DFT results

CH$_{2}$NH$_{2}$(ads) on Ti$_{5}$Si$_{3}$(0001) with Si/Ti termination | rev-vdW-DF2 (remark: the program warned about an electronic state) | nearest-neighbour C_ads–Ti_surf distance: 2.36 Å | nearest-neighbour N_ads–Ti_surf distance: 2.14 Å | C–H bond distance in the adsorbate: 1.13 Å | C–N bond distance in the adsorbate: 1.49 Å | N–H bond distance in the adsorbate: 1.02 Å